DFT results

H-passivated Ge(100)-(2×1), one H per dimer atom, with 3.1 O per nm² adsorbed, 1.28 nm² cell
functional: r²SCAN+rVV10
remark: a rebuilt layer, which a real surface needn't reach
mean net atomic charge (Bader) before modification, surface Ge that gains 2 added O neighbours: 0.31 e
Q_Bader (mean, after modification) of surface Ge bonded to 2 added O: 1.23 e
mean Ge–Ge back-bond length before modification, for back bonds that stay intact, surface Ge bonded to 2 of the added O: 2.447 Å
mean bond distance from surface Ge carrying 2 added O to its back-bonded Ge neighbours, intact bonds, after modification: 2.447 Å

surface-fluorinated bixbyite Y2O3(111) (3.1 × 10¹⁴ bridging F/cm²) after HF uptake of 2.1 × 10¹⁴ cm⁻², 1.94 nm² cell
functional: r²SCAN+rVV10
mean net atomic charge (Bader) before modification, surface O that gains 1 added H neighbours: -1.45 e
Q_Bader (mean, after modification) of surface O bonded to 1 added H: -1.35 e
average initial length of the O–Y back bonds left unbroken by the modification, for surface O atoms that bond to 1 added H: 2.206 Å
mean d(O–Y) of intact back bonds, post-modification, surface O with 1 added H: 2.482 Å

Ir(100) surface carrying 13.6 adsorbed oxygen atoms per nm², with no termination before adsorption, 1.18 nm² cell
functional: r²SCAN+rVV10
mean net atomic charge (Bader) before modification, surface Ir that gains 2 added O neighbours: -0.06 e
Q_Bader (mean, after modification) of surface Ir bonded to 2 added O: 0.71 e
mean Ir–Ir back-bond length before modification, for back bonds that stay intact, surface Ir bonded to 2 of the added O: 2.673 Å
mean bond distance from surface Ir carrying 2 added O to its back-bonded Ir neighbours, intact bonds, after modification: 2.717 Å

hexagonal La2O3(0001) + 7.5 HCl/nm² (adsorbed on the bare surface), 1.20 nm² cell
functional: r²SCAN+rVV10
remark: a rebuilt layer, which a real surface needn't reach
Bader charge before modification (mean), lifted surface O bonded to 1 added H: -1.38 e
mean Bader charge after the modification, lifted surface O bonded to 1 H of the added atoms: -1.33 e
d_avg of uncleaved oxygen–lanthanum back bonds before the surface is modified (surface O subsequently raised and coordinated by 1 added H): 2.347 Å
O–La bond length following modification, averaged over the intact back bonds of raised surface O bonded to 1 added H: 2.522 Å

initially unpassivated InP(110) with hydrogen adsorbed to an areal density of 10.9 atoms/nm², 1.47 nm² cell
functional: r²SCAN+rVV10
remark: a rebuilt layer, which a real surface needn't reach
mean net atomic charge (Bader) before modification, surface P that gains 1 added H neighbours: -0.85 e

GaN(10-10) with one OH on each top Ga and one H on each top N, after adsorption of 8.1 HCl per nm², 0.99 nm² cell
functional: r²SCAN+rVV10
remark: a rebuilt layer, which a real surface needn't reach
Bader charge before modification (mean), lifted surface Ga bonded to 3 added Cl: 1.75 e
mean Bader charge after the modification, lifted surface Ga bonded to 3 Cl of the added atoms: 1.73 e

m-ZrO2(001) with 7.5 bridging OH nm⁻², after F substitution of 7.5 OH nm⁻², 1.07 nm² cell
functional: r²SCAN+rVV10
mean net atomic charge (Bader) before modification, surface Zr that gains 2 added F neighbours: 2.66 e
Q_Bader (mean, after modification) of surface Zr bonded to 2 added F: 2.71 e
average initial length of the Zr–O back bonds left unbroken by the modification, for surface Zr atoms that bond to 2 added F: 2.150 Å
mean d(Zr–O) of intact back bonds, post-modification, surface Zr with 2 added F: 2.123 Å

tetragonal SrTiO3(001) surface with TiO2 termination, bare to begin with, plus 5.0 adsorbed HCl per nm², 1.21 nm² cell
functional: r²SCAN+rVV10
remark: a rebuilt layer, which a real surface needn't reach
mean net atomic charge (Bader) before modification, surface Ti that gains 1 added Cl neighbours: 2.29 e
Q_Bader (mean, after modification) of surface Ti bonded to 1 added Cl: 2.29 e
average initial length of the Ti–O back bonds left unbroken by the modification, for surface Ti atoms that bond to 1 added Cl: 1.923 Å
mean d(Ti–O) of intact back bonds, post-modification, surface Ti with 1 added Cl: 1.944 Å